Calculated properties

With PBEsol, we obtain for a neutral Ga vacancy defect (Vac_Ga) (site 2 of 3) in Ga3InO6 (space group R3) (40-atom supercell) a net spin moment of the cell of 3 μB and a largest spin moment on one atom of 0.321 μB. With PBE+D4, we obtain for a freestanding sheet of CdCl2 (space group R-3m) (4-layer stack) a cleavage energy of 0.19 J/m².